Computed values

crystal  symmetry  case  functional  remark  result
InCu2Pd8(100) slab  C2/m  6.6 Å slab  HSE06  doubtful: it includes the strain energy of another functional's geometry  specific surface energy 1.52 J/m2
GaSc2YN4  Pm  -  HSE06  -  computed max. energy gap near EF 2.866 eV; computed energy gap between occupied and unoccupied states 2.866 eV
AuAlS2  C2/c  (001) surface, 14.6 Å film  r2SCAN  -  ionization potential (IP) 5.72 eV
RbCsAu4AsP  F222  -  r2SCAN+rVV10  -  computed E_gap 1.01 eV
Mg2CdZnO4  I-42m  (100) surface, 11.8 Å film  r2SCAN  -  ionization potential (IP) 6.25 eV
Rh5HfY4(110) slab  P4/mmm  9.4 Å slab  PBEsol  -  electron work function 3.68 eV
PtMnBaO6(11-20) slab  P312  5.1 Å slab  r2SCAN+rVV10  -  electron affinity 5.81 eV
PtNi5Sn2  I4/mmm  Pb substituting for Sn, 1 in 8  r2SCAN+SOC  doubtful: it includes the strain energy of another functional's geometry  energy of substitution 1.29 eV
Cr23C6  Fm-3m  -  v2-sregTM  -  N(E) within ~0.4 eV of EF 0.833 states/eV per atom
Zr3IrRhNiAl3  P3  neutral Al vacancy, 27-atom cell  TASK  -  N(E) within ~0.4 eV of EF 0.496 states/eV per atom
TiPt4S3Se7  P3m1  -  r2SCAN+D3(BJ)  doubtful: the average over energy may be far from the value at the Fermi level itself, and can even change the other way  N(E) within ~0.4 eV of EF 0.195 states/eV per atom
Al5P2AsSb2  R3m  -  r2SCAN  -  orientationally averaged effective hole mass (harmonic average) 0.295 mₑ
Mg3Zn2  Immm  (100) surface, 8.8 Å film  r2SCAN  -  specific surface energy 0.93 J/m2
Ti2ZrBa3O9  Amm2  substitutional hydrogen on the oxygen site (next to 1 Ti), on 1 of 18 sublattice sites  r2SCAN+D3(BJ)-ATM  -  energy of substitution 4.77 eV
ordered Sn0.5Si0.5AsS  P1  -  rev-vdW-DF2  -  volume 25.0 Å3/atom
KClF6  R-3  -  PBEsol  -  Debye temperature derived from elastic moduli 227.4 K
Mg5Ca2As3N2  I4/mmm  neutral carbon interstitial, cell size N_atoms = 24  r2SCAN  -  displacement d_max of the most displaced host atom 0.534 Å
Zr8NO2(10-10) slab  P-3m1  17.5 Å slab  HSE03  doubtful: it includes the strain energy of another functional's geometry  specific surface energy 1.54 J/m2
PtRh2Ir  P4/mmm  -  HSE06  -  computed E_gap 0.00 eV
ordered Hf0.5Ti2.5VN2  Pm  -  PET-MAD-S 1.6 (machine-learned potential)  -  compression modulus 190 GPa
CdCl2-type cobalt dichloride  R-3m  atomically thin sheet, N = 2 layers  r2SCAN+rVV10  -  electron affinity 5.40 eV
SrGa2Al  Pnma  (001) surface, 11.4 Å film  r2SCAN+D3(BJ)  doubtful  N(E) within ~0.2 eV of EF 0.370 states/eV per atom
Pb5Se2Te3  Immm  (100) surface, 4.4 Å film  HSE06  doubtful: the cells may differ in a second way, such as a distortion that only some of them made, so their differences needn't come from the stated change  computed E_gap 1.53 eV
wurtzite carborundum  -  substitutional oxygen on the carbon site, on 1 of 18 sublattice sites  HLE16  -  median of the optical transition energies 7.021 eV
Sn2Pb3S2Se3  R3m  substitutional tellurium on the sulfur site (next to 6 Pb), on 1 of 8 sublattice sites  HSE06  -  energy of substitution 0.45 eV
ordered Zr0.5Ti0.5Se2  P2/m  -  r2SCAN-L  -  N(E) within ~0.4 eV of EF 0.220 states/eV per atom
Ti4Cu2Al3Pt  Amm2  -  r2SCAN  doubtful: it includes the strain energy of another functional's geometry  mixing energy relative to Ti2CuAl2 and Ti2CuPt2 in the I4mm structure -46.14 meV per atom
Zr2Mo3Ge4  P21/c  (100) surface, 12.8 Å film  PET-OMat-S (machine-learned potential)  -  specific surface energy 1.53 J/m2
PtIr5Rh2  C222  -  MACE-MPA-0 (machine-learned potential)  -  transverse acoustic velocity vT in polycrystalline form 3.090 km/s; Debye temperature derived from elastic moduli 421.8 K
PdTiZr  P4/mmm  -  MVS  -  N(E) within ~0.2 eV of EF 0.704 states/eV per atom
Mo2VTi2(0001) slab  R-3m  4.5 Å slab  r2SCAN  -  N(E) within ~0.2 eV of EF 1.005 states/eV per atom
GaAlAsSb  P1  neutral As vacancy (site 2 of 3), 36-atom cell, from the pure elements  HSE06  doubtful: it includes the strain energy of another functional's geometry  E_form 4.10 eV